Simulation summary

(100) Ni2CuSn surface (Ama2), 8.5 Å film by revPBE -> density of states within about 0.2 eV of the Fermi energy 0.656 states/eV per atom